isoferroplatinum (FePt3), +1.6% biaxial strain parallel to (001) | SCAN+rVV10 (remark: not the ground state) | calculated electronic band gap: 0.00 eV